With PBE+rVV10L, we obtain for a free-standing 2D crystal of orthorhombic GeSe (1 layer thick) (remark: doubtful: it includes the strain energy of another functional's geometry) a formation energy from the elements of -0.2 eV atom⁻¹.
With SevenNet-l3i5 (machine-learned potential), we obtain for Sr₂GaTaO₆ [P4/mcc] a formation energy from the elements of -2.7 eV atom⁻¹.
With revTPSS, we obtain for ZnGeS₃ [R3c] (remark: doubtful: it includes the strain energy of another functional's geometry) a formation energy from the elements of -0.3 eV atom⁻¹.